DFT results

| formula | symmetry | system | theory | remark | result |
|---|---|---|---|---|---|
| Zr4Ni3As8 | P-4m2 | - | r2SCAN meta-GGA | - | bulk modulus K 134 GPa |
| AgInSe2 (silver indium selenide) | R-3m | (10-14) surface | r2SCAN meta-GGA | - | ionisation energy 4.93 eV |
| Y4O4S3 | Amm2 | - | an optimally tuned hybrid (PBE-based) | - | tuned fraction of short-range exact exchange 26.3 %; position variance ⟨r²⟩ − ⟨r⟩² of the tuning Wannier function 2.96 Å² |
| Li2MgGeO4 (lithium magnesium germanate) | Pmn21 | - | derived from HSE06, and from the study of self-trapping (r2SCAN, with the carrier's self-interaction removed), with any spin-orbit correction | - | computed band gap (including any spin-orbit correction) minus the self-trapped hole level depth 3.67 eV |
| Zn8Al15CrO32 | R-3m | - | r2SCANh | - | calculated density 4.71 g/cc; signed distance to the hull of all other phases (positive above) 1 meV per atom |
| HfNi2Al5 | I4/mmm | - | r2SCAN meta-GGA | - | calculated density 6.28 g/cc; signed distance to the hull of all other phases (positive above) 14 meV per atom; cohesion energy 4.79 eV/atom; electronic density of states at the Fermi level N(E_F) 0.28 per eV per atom |
| ErRh4Ge6 | I-42m | - | r2SCAN meta-GGA | 4f moments left out | net spin moment 0.00 μB per atom |
| FePt (iron platinum) | R-3m | - | r2SCAN meta-GGA | - | E_form of the lowest-energy stoichiometric antisite pair -0.40 eV |
| B20 rhodium silicide | P213 | - | derived from r2SCAN, and from the RPA on the lowest face (on RPBE's orbitals, with r2SCAN's relaxation) | - | shear modulus × atomic spacing / surface energy (RPA) 12.1 |
| ordered Hg0.5Cd0.5Te | R3m | (11-20) surface | r2SCAN+rVV10 | - | ionisation energy 5.26 eV |
| Ga3SiCN3 | Pm | - | G0W0 with spin-orbit coupling | - | computed electronic band gap 4.11 eV |
| BaSiO3 (barium metasilicate) | P212121 | (001) surface | r2SCAN meta-GGA | - | E_vac − E_CBM (semilocal DFT) 0.16 eV; depth of the valence band maximum below the vacuum level in semilocal DFT 5.52 eV |